crystal  case  theory  remark  result
SiH2(NEt2)2 adsorbed on bare anatase TiO2(101)  molecular adsorption, coverage 0.52 nm⁻²  HSE06-D3//r2SCAN+rVV10  not checked against measurements; partly dissociated, with a bond stretched by over 18%; at best metastable, as a reacted form is lower in r2SCAN+rVV10  adsorbate binding energy E_b (more negative = stronger binding) -1.49 eV
the gas-phase reaction Ba(tfac)2 → Ba(tfac) + tfac  tfac: trifluoroacetylacetonato  a collision-limit estimate on r2SCAN-D4//PBE0-D3(BJ)  not checked against measurements  upper limit of log10 k∞ (k∞ in s⁻¹) at 200 °C -31.6; upper limit of log10 k∞ (k∞ in s⁻¹) at 300 °C -22.5; upper limit of log10 k∞ (k∞ in s⁻¹) at 400 °C -16.2
wz-GaN:Mg,Si with 8.33% Mg and 8.33% Si as percentages of all cation sites  zero stress, single Ga40Mg4Si4N48 SQS, homogeneous polarization switching via the nonpolar h-BN-like phase  r2SCAN+rVV10  not checked against measurements  energy barrier for polarization reversal 440.6 meV per formula unit; energy of the polarization-reversed state with respect to the starting state, for a fixed dopant arrangement 2.2 meV per formula unit; spontaneous polarization P_s (half the switched charge along c) 134.9 μC cm⁻²
surface-bound CH3F on aluminum-terminated Al3Ta(110)  -  RPBE//rev-vdW-DF2  the same calculation in rev-vdW-DF2 missed its lab check  adsorption energy ΔE_ads (exothermic negative) 0.06 eV; formation energy relative to CH4(g), HF(g) and H2(g) 1.27 eV